Computed values

According to r2SCAN meta-GGA, the (10-10) surface plane of Gd3Rh2Tl3 [P-62m] has a surface energy of 0.95 J/m2. According to r2SCAN meta-GGA, the (111) surface plane of LaGeSb [Cmcm] has a work function of 3.79 eV. At the r²SCAN, against HSE06's band edges level, Zn-site Li (Li_{Zn}) in Zn2SnSiN4 [Pmn21] shows a defect's deepest level, from the nearer band edge of 0.50 eV and a defect's acceptor level, above the valence-band top of 0.50 eV. According to HSE06 with spin-orbit coupling, Bi3Te2S [P-3m1] has a share of Rashba's pattern in the conduction edge's spins in HSE06 of 0.00 %, a valley splitting of the valence edge in HSE06 of 0.000 meV and an excess of the least direct gap over the band gap with spin-orbit coupling in HSE06 of 0.01 eV.